Calculated properties

m-Hf0.5Zr0.5O2 (111) slab in vacuum (P21/c, 5 cation layers), Hf and Zr on alternate atomic planes, top and bottom surfaces each with 2 O exchanged for 2 NH per 49 Å² cell
functional: r2SCAN+rVV10
remark: not checked against measurements
surface stress along the cell's 7.29 Å edge (positive if tensile): 3.95 N/m
surface stress perpendicular to the cell's 7.29 Å edge (positive if tensile): 1.75 N/m
magnitude of the shear surface stress along the cell's 7.29 Å edge: 1.44 N/m